Calculated properties

a-In₂O₃, In atom (bonded to 5 O and 1 H; to 5 O without the defect; 2.00 Å from the defect) at interstitial H (charge -1; as H on metal; nearest metals In at 1.8 Å, In at 2.0 Å, In at 3.1 Å, In at 3.2 Å and In at 3.2 Å) by r²SCAN (remark: such values missed their lab check, which had only other elements; a learned potential made the glass; usually not the lowest form at this charge; the sign means little, as η is near 1) => C_Q(¹¹⁵In) -120 MHz, η (EFG) 0.97
amorphous In-Ga oxide (In:Ga = 2:1), In atom (bonded to 5 O; 2.74 Å from the defect) at interstitial H (charge +1; as a hydroxyl; nearest metals In at 2.5 Å, In at 2.7 Å, In at 2.7 Å, In at 2.8 Å and In at 2.9 Å) by HSE06 on r²SCAN geometries (remark: such values missed their lab check, which had only other elements; a learned potential made the glass) => C_Q(¹¹⁵In) -210 MHz
a-In–Ga–Zn–O with cation ratio In:Ga:Zn = 3:1:1, In atom (bonded to 5 O; 3.69 Å from the defect) at an O vacancy holding one H (charge -1; as H on metal; the missing O was bonded to 2 In and 2 Zn; nearest metals Zn at 1.9 Å, In at 2.2 Å, In at 2.3 Å, Zn at 2.3 Å and Zn at 3.0 Å) by LAK on r²SCAN geometries (remark: such values missed their lab check, which had only other elements; a learned potential made the glass; it may ionize in a larger cell; metals trap two of the electrons, and in HSE06 such forms are almost never as stable as charge +1) => C_Q(¹¹⁵In) 146 MHz
amorphous ternary oxide containing indium and gallium in a mole ratio of 3 to 1, In atom (bonded to 5 O and 1 H; to 6 O without the defect; 2.18 Å from the defect) at an O vacancy holding one H (charge +1; as H on metal; the missing O was bonded to 3 In and 1 Ga; nearest metals Ga at 2.0 Å, In at 2.1 Å, In at 2.2 Å, In at 2.4 Å and In at 3.6 Å) by LAK on r²SCAN geometries (remark: such values missed their lab check, which had only other elements; a learned potential made the glass) => C_Q(¹¹⁵In) 219 MHz
a-In–Ga–Zn–O with cation ratio In:Ga:Zn = 3:2:1, In atom (with a share of the trapped electrons; neighbours O at 2.18, 2.18, 2.19 and 2.37 Å; nearest metal Ga at 2.68 Å; 1.85 Å from the defect) at an O vacancy holding one H (charge -1; as H on metal; the missing O was bonded to 1 In, 2 Ga and 1 Zn; nearest metals Ga at 1.8 Å, In at 1.9 Å, Ga at 2.3 Å, Zn at 2.3 Å and Ga at 3.5 Å) by r²SCAN (remark: such values missed their lab check, which had only other elements; a learned potential made the glass; metals trap two of the electrons, and in HSE06 such forms are almost never as stable as charge +1) => C_Q(¹¹⁵In) -235 MHz, η (EFG) 0.34
amorphous ternary oxide containing indium and zinc in a mole ratio of 5 to 1, In atom (bonded to 6 O; 3.88 Å from the defect) at interstitial H (charge +1; as a hydroxyl; nearest metals In at 2.6 Å, In at 2.8 Å, In at 2.9 Å, In at 2.9 Å and In at 3.1 Å) by HSE06 on r²SCAN geometries (remark: such values missed their lab check, which had only other elements; a learned potential made the glass) => C_Q(¹¹⁵In) 118 MHz
a-In–Ga–Zn–O with cation ratio In:Ga:Zn = 4:1:1, In atom (bonded to 6 O at 2.06 to 2.36 Å), defect-free, quenched sample 6 by r²SCAN with semicore states (remark: such values missed their lab check, which had only other elements; a learned potential made the glass) => C_Q(¹¹⁵In) 101 MHz
amorphous ternary oxide containing indium and zinc in a mole ratio of 1 to 1, In atom (with a share of the trapped electrons; neighbours O at 2.10, 2.17, 2.24, 2.37 and 2.49 Å; nearest metal In at 3.07 Å; 1.82 Å from the defect) at an O vacancy with one H 2.2 Å away (charge -1; as H on metal; the missing O was bonded to 2 In and 1 Zn; the metals nearest to the vacant site are In at 1.6 Å, In at 1.8 Å, Zn at 2.3 Å, In at 3.2 Å and In at 3.3 Å) by r²SCAN (remark: such values missed their lab check, which had only other elements; a learned potential made the glass; the structure isn't a minimum in HSE06; it may ionize in a larger cell; metals trap two of the electrons, and in HSE06 such forms are almost never as stable as charge +1) => C_Q(¹¹⁵In) -239 MHz, η (EFG) 0.77
amorphous ternary oxide containing indium and gallium in a mole ratio of 1 to 2, In atom (bonded to 6 O; to 7 O without the defect; 2.32 Å from the defect) at an O vacancy (charge 0; the missing O was bonded to 3 In and 1 Ga; nearest metals In at 1.7 Å, Ga at 2.1 Å, In at 2.3 Å, In at 2.4 Å and Ga at 3.0 Å) by LAK on r²SCAN geometries (remark: such values missed their lab check, which had only other elements; a learned potential made the glass) => C_Q(¹¹⁵In) 122 MHz
amorphous ternary oxide containing indium and zinc in a mole ratio of 1 to 2, In atom (bonded to 6 O; 2.85 Å from the defect) at interstitial H (charge -1; as a hydroxyl; nearest metals In at 2.5 Å, In at 2.6 Å, In at 2.8 Å, In at 2.9 Å and In at 3.3 Å) by LAK on r²SCAN geometries (remark: such values missed their lab check, which had only other elements; a learned potential made the glass; metals trap two of the electrons, and in HSE06 such forms are almost never as stable as charge +1; includes a lasting rearrangement of the glass) => C_Q(¹¹⁵In) -146 MHz
amorphous ternary oxide containing indium and zinc in a mole ratio of 2 to 1, In atom (bonded to 5 O; to 6 O without the defect; 3.00 Å from the defect) at an O vacancy with one H 2.8 Å away (charge -1; as H on metal; the missing O was bonded to 3 In; the metals nearest to the vacant site are In at 1.4 Å, Zn at 2.0 Å, Zn at 2.4 Å, In at 2.5 Å and Zn at 3.2 Å) by LAK on r²SCAN geometries (remark: such values missed their lab check, which had only other elements; a learned potential made the glass; the structure isn't a minimum in HSE06; it may ionize in a larger cell; metals trap two of the electrons, and in HSE06 such forms are almost never as stable as charge +1) => C_Q(¹¹⁵In) 209 MHz
a-In–Ga–Zn–O with cation ratio In:Ga:Zn = 2:1:3, In atom (bonded to 6 O; 2.71 Å from the defect) at interstitial H (charge +1; as a hydroxyl; nearest metals In at 2.5 Å, In at 2.6 Å, Ga at 2.6 Å, Zn at 2.7 Å and In at 2.7 Å) by r²SCAN (remark: such values missed their lab check, which had only other elements; a learned potential made the glass) => C_Q(¹¹⁵In) 208 MHz, η (EFG) 0.86